{"formula": "cubic Cu", "sg": "Fm-3m", "case": "decohesion at a (111) layer of tin atoms substituting for copper, Sn coverage 9.04 atoms nm⁻² or 1 per 2 primitive 1×1 cells, no net cell charge, cleavage through a 2.06 Å interlayer gap", "xc": "r2SCAN meta-GGA", "remark": "the guests by themselves already part the crystal", "traction (at a rigid opening of 0.25 Å) [GPa]": 7.13, "traction (at a rigid opening of 0.45 Å) [GPa]": 8.73, "traction (at a rigid opening of 0.51 Å) [GPa]": 8.81, "traction (at a rigid opening of 0.65 Å) [GPa]": 8.52, "traction (at a rigid opening of 0.9 Å) [GPa]": 7.29, "traction (at a rigid opening of 1.4 Å) [GPa]": 4.41}
{"formula": "amorphous Ga-Zn oxide (Ga:Zn = 1:5)", "case": "O atom (bonded to 2 Ga and 2 Zn; to 2 Ga and 1 Zn without the defect; 3.11 Å from the defect) at interstitial H (charge +1; as a hydroxyl; nearest metals Zn at 2.5 Å, Zn at 2.5 Å, Ga at 2.7 Å, Zn at 2.9 Å and Zn at 3.3 Å)", "xc": "r2SCAN meta-GGA", "remark": "not checked against measurements; a learned potential made the glass; without the cell's charged background, about 0.2 eV higher per unit of positive charge; with the core hole its sign may differ", "initial-state O 1s binding-energy shift (relative to its element's mean in the defect-free film) [eV]": 0.33, "initial-state O 1s binding-energy shift (relative to the same atom without the defect) [eV]": 0.42}
{"formula": "Ru36Ta24C40 (amorphous)", "case": "quenched from the melt", "xc": "LDA on PBEsol geometries", "remark": "some light atoms bonded to each other; a learned potential made the glass", "density of states at the Fermi level [states/(eV atom)]": 0.48}
{"formula": "In-Ga-Zn oxide (amorphous, 1:2:1 metal atomic ratio)", "case": "O atom (bonded to 1 In, 2 Ga and 1 Zn; 3.19 Å from the defect) at an O vacancy with one H 3.9 Å away (charge -1; as H on metal; the missing O was bonded to 1 In, 2 Ga and 1 Zn; the metals nearest to the vacant site are Ga at 1.8 Å, In at 2.0 Å, In at 2.2 Å, Zn at 2.5 Å and In at 3.2 Å)", "xc": "r2SCAN meta-GGA", "remark": "such values missed their lab check; a learned potential made the glass; the structure isn't a minimum in HSE06; metals trap two of the electrons, and in HSE06 such forms are almost never as stable as charge +1", "quadrupole coupling C_Q of ¹⁷O [MHz]": 2.09, "field-gradient asymmetry η": 0.45}
{"formula": "reaction Cu(P(CH3)3)(acac)* → Cu(P(CH3)3)* + acac* on Al-terminated θ-CuAl2(001) precovered with 16.4 H per nm²", "case": "1.83 nm² cell, acac: acetylacetonate", "xc": "harmonic transition-state theory on RPBE//rev-vdW-DF2", "remark": "the surface itself rearranges; the layer rearranges into a higher form than its reference, and a lower one may exist; may include a further rebuilding of the surface; may be too fast, as any rise to the separated fragments isn't counted; further bonds break past the saddle", "log10 of the reaction probability per collision from the gas (300 °C, if the layer doesn't block it)": -15.4}
{"formula": "B on Si's site near the interface of SiO2 on Si(001) (model 3)", "case": "z = 7.7 Å into Si, with z = 0 at interface 1", "xc": "HISS", "remark": "one site in one model; shallow levels aren't counted", "stable charge across the gap of Si [e]": -1}
{"formula": "cubic ZrN", "sg": "Fm-3m", "case": "migration of the Ga interstitial", "xc": "RPBE on r2SCAN geometries", "remark": "not checked against measurements", "migration barrier (in all three dimensions) [eV]": 2.79, "solution energy at the highest saddle (against bulk Ga) [eV]": 10.70, "energy of the true interstitial above the lowest form, where it takes a host atom's site [eV]": 2.06, "migration barrier as a true interstitial, never resting on a host atom's site [eV]": 0.74}
{"formula": "MgZn7Se8", "sg": "F-43m", "case": "Ir on Mg's site, an ordered alloy", "xc": "r2SCAN meta-GGA", "remark": "this charge state isn't settled", "Bader charge of the Ir atom (defect charge +1) [e]": 0.27}
{"formula": "β-Ga2O3", "sg": "C2/m", "case": "Be on Ga's site next to Mg on Ga's site, in its lowest form at each charge", "xc": "r2SCAN meta-GGA", "remark": "the supercell may bias an open shell's anisotropy; not checked against measurements", "lowest principal value of the elastic dipole (positive if it expands the crystal) (charge -1, Fermi level at the valence band top) [eV]": -7.8, "middle principal value of the elastic dipole (positive if it expands the crystal) (charge -1, Fermi level at the valence band top) [eV]": -4.1, "highest principal value of the elastic dipole (positive if it expands the crystal) (charge -1, Fermi level at the valence band top) [eV]": -1.2}
{"formula": "bare monoclinic ZrO2(-111)", "case": "reaction Zr(NMe2)4 → Zr(NMe2)3* + NMe2* (dissociative adsorption), 1.33 nm² cell", "xc": "rev-vdW-DF2//r2SCAN+rVV10", "remark": "r2SCAN+rVV10 missed its lab check on barriers; a higher saddle may lie on the way; a lower path may exist; other bonds change too; the saddle covers only a later part of the step; the saddle covers only part of the step", "reverse barrier [eV]": 0.32}
{"formula": "OH-terminated α-cristobalite SiO2(101) with 4.9 single Si-OH groups per nm²", "case": "band of the antisymmetric C-H stretch of CH3 bonded to N (the higher in wavenumber of 2 such; 5 modes per cell) at the reacting site after the step O-H* + Mo(NMe2)4 → O-Mo(NMe2)3* + HNMe2, 1.6 nm² surface cell", "xc": "r2SCAN+rVV10", "remark": "such values missed their lab check in r2SCAN+rVV10; the product may have lower forms", "harmonic wavenumber (intensity-weighted mean) [cm-1]": 3102, "anharmonic wavenumber (Morse estimate) [cm-1]": 2971, "harmonic wavenumber with D in place of H [cm-1]": 2296}
{"formula": "bond scission in adsorbed SiBr2I2 yielding SiBr2I* + I* on the Si/Ti-terminated (131) plane of the C54 polymorph of TiSi2 (Miller indices for a < b < c)", "xc": "harmonic transition-state theory on optB88-vdW//rev-vdW-DF2", "remark": "the same calculation in rev-vdW-DF2 missed its lab check on barriers; it probably has a faster way to split; a reactant or product has no intact minimum; further bonds break past the saddle", "log10 of the backward rate constant in s⁻¹ (300 °C, per site at unit coverages)": 0.4}
{"formula": "rock-salt TaC", "sg": "Fm-3m", "case": "Ir on Ta's site", "xc": "GGA-PBEsol", "remark": "not checked against measurements", "change in formation energy at a hydrostatic volume change of -1.5% [meV]": -30, "change in formation energy at a hydrostatic volume change of +1.5% [meV]": 26, "change in formation energy at -2% biaxial strain in the (001) plane [meV]": -84, "change in formation energy at +2% biaxial strain in the (001) plane [meV]": 49, "change in formation energy at -1% strain under uniaxial stress along [100] [meV]": -13, "change in formation energy at +1% strain under uniaxial stress along [100] [meV]": 12}
{"formula": "loss of H⁺ and H2O from [Bi(NH2OH)(H2O)7]³⁺ in aqueous solution, giving [Bi(NH2OH)(OH)(H2O)5]²⁺", "case": "ligand, in any protonation state: hydroxylamine", "xc": "PBE0-D3(BJ)/SMD//B3LYP-D4 with 12 explicit outer waters", "remark": "the same calculation in ωB97M-V/SMD missed its lab check; the method's mean absolute error on like measurements is 2.2 log units", "pKa at 25 °C": -0.1}
{"formula": "the reaction CHNH2* → CNH2* + H* on Al/Ru-terminated RuAl(110)", "xc": "rev-vdW-DF2", "remark": "this method missed its lab check", "activation barrier from the adsorbed reactant [eV]": 0.33}
{"formula": "reaction Ti(N(CH3)2)4(g) + SiH3N(CH3)2(g) → TiSi(s) + HN(CH3)2(g) + 4 CH3NCH2(g) + 3 H2(g)", "xc": "RPBE//rev-vdW-DF2", "remark": "this method missed its lab check, putting depositions too far uphill", "electronic reaction energy [eV]": 4.12, "reaction free energy with each gas at 1 bar (200 °C) [eV]": -0.39, "reaction free energy with each gas at 1 bar (300 °C) [eV]": -1.19, "reaction free energy with each gas at 1 bar (400 °C) [eV]": -2.00}